{"compound": "bare 2×2 adatom–rest-atom reconstructed (111) face of Si", "system": "Cl atom (in ClH2Si; bonded to Si) of reacted SiH2Cl2 (split into ClH2Si (on Si) and Cl (on Si)), adsorption density 0.65 nm⁻²", "method": "r²SCAN+rVV10", "remark": "the real surface's full reconstruction is left out; other products may be lower", "d_Cl-Si [Å]": 2.07, "vertical distance above the highest heavy atom of the adsorbate-free surface [Å]": 2.0}
{"compound": "α-SiO2(0001) (quartz) with 9.7 geminal Si–OH groups per nm²", "system": "Cl atom (in Cl5Si2; bonded to Si; one of 5 alike) of the adsorbed product of the step O-H* + Si2Cl6 → O-Si(SiCl3)Cl2* + HCl (SiCl3 = trichlorosilyl), adsorption density 0.70 nm⁻²", "method": "r²SCAN+rVV10", "remark": "the product may have lower forms", "d_Cl-Si [Å]": 2.03, "vertical distance above the highest heavy atom of the adsorbate-free surface [Å]": 5.0}
{"compound": "bare Cu(100) slab", "system": "Cl atom (in Cl3Si; bonded to Si) of reacted SiCl4 (split into Cl3Si (on Cu) and Cl (on Cu)), adsorption density 0.99 nm⁻²", "method": "r²SCAN+rVV10", "remark": "other products may be lower", "d_Cl-Si [Å]": 2.06, "vertical distance above the highest heavy atom of the adsorbate-free surface [Å]": 3.7}
{"compound": "clean AlN(10-10) surface", "system": "Cl atom (bonded to Si, and to Al of the surface) of intact adsorbed SiHCl3, adsorption density 1.08 nm⁻²", "method": "r²SCAN+rVV10", "remark": "partly dissociated, with a bond stretched by over 18%; at best metastable, as a reacted form is lower", "d_Cl-Si [Å]": 2.51, "length of the Cl-Al bond to the substrate [Å]": 2.26, "vertical distance above the highest heavy atom of the adsorbate-free surface [Å]": 2.1}
{"compound": "4H-SiC", "space_group": "P63mc", "system": "Cl on C's site next to Ga on Si's site, 4H polytype, charge -2, C1 symmetry", "method": "DFT-r2SCAN", "minimum Cl-Si bond distance at the defect site [Å]": 2.147, "net spin magnetic moment [μB]": 0}